Computed values

When MgGeN2 [R3m] (+0.8% biaxial strain in the (0001) plane) is calculated with GGA-PBEsol, the strain energy per atom is 1.459 meV/atom and the mean in-plane normal stress in the tension-positive convention is 2.564 GPa.
When HfSnS2Se2 [Pm] (at 1 GPa) is calculated with PBE+D3(BJ), the distance from selenium to the furthest atom in its first coordination sphere is 2.716 angstrom and the dilatation ΔV/V is -3.030 %.